formula; case; theory; remark; result
amorphous WO₃ with 4.1 × 10¹⁴ OH/cm² (model of W native oxide); reaction Mo(C6H6)2 → Mo(C6H6)* + C6H6, 1.46 nm² cell; optB88-vdW//r²SCAN+rVV10; "not checked against measurements; a structure isn't fully relaxed; may be too low, as electrons probably enter the slab's coarsely sampled conduction band; one patch of a glass that a learned potential made"; ΔE_rxn (separated reactants → separated products) -0.58 eV
amorphous HfO2 with 6.7 OH per nm²; "reaction [C6H5S]* + HfCp(NMe2)3 → NMe2* + [C6H5S]Hf(C5H5)(NMe2)2 (HfCp(NMe2)3 = (cyclopentadienyl)tris(dimethylamido)hafnium) at a full inhibitor layer of benzenethiol (bound by PhSH + OH* → C6H5S* + H2O; 4.2 per nm²), less one molecule per cell,, 1.19 nm² cell"; ωB97M-V//r²SCAN+rVV10; "not checked against measurements; one patch of a glass that a learned potential made"; "E(adsorbed products) − E(separated reactants) -0.71 eV; ΔE_rxn (separated reactants → separated products) 0.00 eV"
H loss from cyclo[C(CCH)CHCHCHCHCH]* to the surface, giving cyclo[C(CCH)CCHCHCHCH]* + H*, on Mo(110); -; RPBE//rev-vdW-DF2; not checked against measurements; ΔrE for separately adsorbed species 0.20 eV
clean Ru(0001); "reaction Ta(NMe2)5 → Ta(NMe2)4* + NMe2* (Ta(NMe2)5 = pentakis(dimethylamido)tantalum) at a full inhibitor layer of (dimethylamino)trimethylsilane (bound by SiMe3(NMe2) → SiC5H14N* + ½ H2; 1.9 per nm²), less one molecule per cell,, 1.57 nm² cell"; optB88-vdW//r²SCAN+rVV10; not checked against measurements; E(adsorbed products) − E(separated reactants) -0.80 eV